First-principles data

PET-OMat-S (machine-learned potential) run on tetragonal CoFe2Ni [P4/mmm, No. 123] (remark: doubtful: it relaxed to a cell whose proportions differ from the given one's by over 8%) finished: VRH shear modulus G = 63.06 GPa, E_VRH = 168.1 GPa, stiffness matrix element C11 = 240.3 GPa, stiffness matrix element C12 = 90.23 GPa, stiffness matrix element C13 = 161.5 GPa, stiffness matrix element C33 = 224.1 GPa
MACE-MPA-0 (machine-learned potential) run on orthorhombic HfO5W [Pmn21, No. 31], (100) in-plane biaxial strain of +2% finished: strain energy = 11.54 meV/atom, direction-averaged in-plane stress σ_ip (positive for tension) = 5.897 GPa